Pt4Te7S (P3), Br substituting for Te (site 2 of 3), 1 in 21 | rVV10 | substitution energy: 0.30 eV
HfO2 (Pbca), F substituting for O (4-fold site), 1 in 32 | GGA-PBEsol | substitution energy: 2.07 eV
rhombohedral CdHgSeTe (R3m, No. 160), (11-20) slab, 6.7 Å thick film | HSEsol | ionization potential: 5.74 eV
rhombohedral LiPF6 (lithium hexafluorophosphate) (R-3, No. 148), As_P, +3% biaxial strain in the (0001) plane (indexed on the ordered cell), 1 in 4 | HSE06@PBE | theoretical widest gap near the Fermi level: 7.602 eV | theoretical gap between filled and empty levels: 7.602 eV
Si2N2O (Cmc21), (110) surface, 9.4 Å film | GGA-PBEsol | surface energy: 1.92 J/m²
rutile vanadium dioxide, (100) slab, 9.1 Å thick film | GGA-PBEsol | work function: 5.70 eV [experimental value: VO2 (P21/c): work function = 4.81 eV]
hexagonal Ti (titanium) (P6/mmm, No. 191), Sc_Ti (11-fold site), Sc doping level: 5.56% | rev-vdW-DF2 | density of states within about 0.4 eV of the Fermi level: 1.189 states/eV per atom
monoclinic AlGaHfMoO8 (Cm, No. 8) | PET-OMat-S+D3(BJ) (machine-learned potential) | highest zone-centre vibration of the computed cell: 933.0 cm⁻¹
trigonal PbSnZnSe3 (P3m1, No. 156), neutral Va_Pb, 24 atoms per supercell, pure elements as reference | rev-vdW-DF2 | defect formation energy: 0.96 eV
tetragonal LaCoSi (P4/nmm, No. 129), (100) slab, 10.0 Å thick film | DFT-LDA (remark: doubtful: it includes the strain energy of another functional's geometry) | surface energy: 1.41 J/m²
Li8BC7 (P-1), middle pair | r²SCAN | interaction energy of the pair (negative for attraction): -3.725 eV
orthorhombic GaAlPAs (Pmm2, No. 25), neutral Va_P (site 3 of 3), 24 atoms per supercell, pure elements as reference | DFT-LDA (remark: doubtful: it includes the strain energy of another functional's geometry) | defect formation energy: 3.64 eV
rhombohedral ScInO3 (R-3, No. 148) | GGA-PBE | energy of formation: -2.57 eV per atom
tetragonal RhCuAl2 (P4/mmm, No. 123), Hg_Al, 1 of 16 replaced | GGA-PBEsol | substitution energy: 1.64 eV
In2GaP3 (Imm2), (010) surface, 6.1 Å film | WC | ionization potential: 5.05 eV
GaS (R-3m), sheet, 2 layers | DFT-LDA | electron affinity: 4.27 eV
rock-salt tin monophosphide (Fm-3m, No. 225), (001) slab, 22.4 Å thick film | GGA-PBE | density of states within about 0.2 eV of the Fermi level: 0.406 states/eV per atom
monoclinic HfSi3O8 (C2/m, No. 12) | GGA-PBE | theoretical widest gap near the Fermi level: 3.514 eV | theoretical gap between filled and empty levels: 3.514 eV
CuPt-ordered InAlP2 (R3m), (11-20) surface, 8.1 Å film | MACE-MPA-0+D3(BJ) (machine-learned potential) | surface energy: 0.88 J/m²
cubic Cs2SnI6 (cesium hexaiodostannate(IV)) (Fm-3m, No. 225), (111) slab, 13.3 Å thick film | HSE03 | theoretical band gap: 0.89 eV
tetragonal V3B2 (P4/mbm, No. 127), (100) slab, 5.7 Å thick film | r²SCAN | surface energy: 4.14 J/m²
orthorhombic Si2GeO6 (C222, No. 21) | GGA-PBEsol | density: 2.832 g/cm³ | mean distance to the nearest neighbour: 1.630 Å | lattice constant a: 5.143 Å | lattice constant b: 9.045 Å | lattice constant c: 5.667 Å | mean distance from Si to its 4 nearest neighbours: 1.617 Å
tetragonal Zr2Ir (I4/mcm, No. 140), (101) slab, 6.4 Å thick film | GGA-PBEsol | work function: 3.91 eV
hexagonal WSiC2 (P63mc, No. 186) | PET-OMAD-S (machine-learned potential) | energy of formation: 0.29 eV per atom
rhombohedral Y2ScAlN4 (R3m, No. 160), neutral Va_Sc (site 2 of 2), 48-site supercell | GGA-PBE (remark: doubtful) | net spin moment of the cell: 0.344 μB | largest spin moment on one atom: 0.042 μB
hexagonal TiSi2C3 (P63mc, No. 186) | PET-OMat-S (machine-learned potential) | elastic constant C44: 51.36 GPa | Poisson's ratio (Hill average): 0.284
cubic Pt3Al (Pm-3m, No. 221), (111) slab, 8.9 Å thick film | GGA-PBEsol | density of states within about 0.2 eV of the Fermi level: 0.889 states/eV per atom
rhombohedral CdSiAs2 (cadmium silicon arsenide) (R3m, No. 160) | PET-OMat-S (machine-learned potential) | shear modulus (Hill average): 14.39 GPa | Young's modulus (Hill average): 39.42 GPa | elastic constant C11: 65.71 GPa | elastic constant C12: 50.43 GPa | elastic constant C13: 31.52 GPa | elastic constant C33: 97.18 GPa
orthorhombic HfVSi2Ge2 (F222, No. 22) | GGA-PBE (remark: doubtful: it includes the strain energy of another functional's geometry) | energy of mixing from VSiGe and HfSiGe in the F222 structure: 54.29 meV/atom
rhombohedral ZrTi4N5 (R-3m, No. 166), B_N (site 1 of 3), B doping level: 20% | GGA-PBEsol | lattice constant a: 3.052 Å | lattice constant c: 37.72 Å | mean distance from the doped site to its 6 nearest neighbours: 2.195 Å | change in volume per atom: 3.611 %
SnSi3 (Pmma) | revPBE | energy of formation: 0.11 eV per atom
CuFeI4 (P2/m) | rev-vdW-DF2 | net moment: 0.75 μB per atom